Formula & Symmetry & System & Method & Remark & Result \\
\hline
CuO & P4$_2$/mmc & N atom occupying an O lattice site (NO), 25% N doping & r2SCAN & - & electronic density of states near the Fermi level (within about 0.4 eV) 0.436 states/eV per atom \\
(010)-oriented Ge$_2$Pt surface & Pnnm & 15.5 Å thin film & optB88-vdW & - & surface energy per unit area 1.16 J/m^2 \\
BiSb3S2Te4 & Cm & P substituting for S (next to 3 Bi), 1 in 6 & PBE+D3(BJ) & - & a 7.145 Å; b lattice parameter 4.183 Å; c lattice constant 19.36 Å; ⟨d$_{NN}$⟩ (dopant site, 3-fold coordination) 2.779 Å; volume change per atom -1.221 % \\
N$_2$ScY & P4/nmm & - & r2SCAN & doubtful & m$_e$* 0.23 mₑ \\
orthorhombic LaInO3 & Pnma & - & SevenNet-0 (machine-learned potential) & - & formation energy -2.55 eV/atom \\
(010)-oriented O$_4$TaTi surface & Cmmm & 13.5 Å thin film & r2SCAN+rVV10 & - & electronic density of states near the Fermi level (within about 0.2 eV) 0.343 states/eV per atom; near-E$_F$ spin polarization 80.38 %; largest local spin magnetic moment μ$_{spin}$ 0.623 μ_B \\
(001)-oriented θ-CuGa$_2$ surface & - & 17.3 Å thin film & PBEsol & - & surface energy per unit area 1.07 J/m^2 \\
Sr3CaMg8 & P3m1 & - & PBE & - & atomic volume 30.6 Å³/atom \\
SSe$_5$Ti$_3$ & - & 2D sheet & HSEsol & - & ionization potential 6.87 eV \\
(100)-oriented Ag$_3$Al surface & I4/mmm & 4.0 Å thin film & PET-OMAD-S (machine-learned potential) & - & surface energy per unit area 1.19 J/m^2 \\
TiGa3 & Pm-3m & neutral Ti vacancy, 32-atom cell, Ga-rich & PBEsol & doubtful & E$_{form}$ -0.70 eV \\
(010)-oriented AgAs$_4$Co surface & P2$_1$/c & 6.0 Å thin film & PBE & - & electron work function 4.69 eV \\